Simulation summary

compound  space group  system  functional  remark  formation energy from the elements [eV atom⁻¹]
Nb₈Sn  I4/mmm  -  PBEsol  -  -0.05
BeCd₃SeTe₃  Cm  -  BLYP  doubtful: it includes the strain energy of another functional's geometry  -0.47
TiSn₃S₂Se₆  Cm  two-dimensional (2D) nanosheet, 1L  r²SCAN+D3(BJ)  -  -0.59
VRu3  Pm-3m  -  r²SCAN  -  -0.09